DFT results

tetragonal Li2Fe2CS (No. 99), As on the C site, 1 of 4 replaced
functional: DFT (PBE)
remark: doubtful: it includes the strain energy of another functional's geometry
substitution energy: -1.4 eV

(110)-oriented monoclinic LiPS3 surface (No. 12), 22.5-Å-thick slab
functional: DFT (PBE)
EA: 4.5 eV